Compound, System, Theory, Remark, Result
a Si vacancy near the interface of Si3N4 on Si(111), "3.7 Å into the Si from interface 1, at a site bonded to 4 Si", DFT-HSE06, one site in one model; the defect moves or rebonds away from this site; this method missed its lab check, "A_iso(29Si) of the atom with the highest spin population, q = +1 -296.1 MHz"
V_O–F pair near the monoclinic HfO2(001)/amorphous SiO2 heterointerface, 0.5 Å into the monoclinic HfO2 from interface 2, DFT-HSE06, one site in one model; this method missed its lab check, "A_iso(29Si) of the atom with the highest spin population, q = 0 -1311.7 MHz"
Cl added to a regular Si-Si bond near the nitridated SiO2/Si(001) interface, 1.2 Å into the Si from interface 1, DFT-HSE06, one site in one model; the defect moves or rebonds away from this site; this method missed its lab check, "A_iso(29Si) of the atom with the highest spin population, q = 0 -181.8 MHz"
Si in place of C close to the boundary between the SiO2 film and the 4H-SiC(11-20) substrate, "0.5 Å into the 4H-SiC from interface 1, at a site bonded to 4 Si", DFT-HSE06, one site in one model; involves a charge that breaks a bond of the interface's own; this method missed its lab check, "A_iso(29Si) of the atom with the highest spin population, q = -1 -457.4 MHz"